When Ta₅Mo₄Cr (space group P4/mmm, #123) is calculated with r2SCAN meta-GGA, the mean Bader basin volume (Ta) is 15.7 Å³, the mean Bader basin volume (Mo) is 17.7 Å³ and the mean Bader basin volume (Cr) is 13.9 Å³.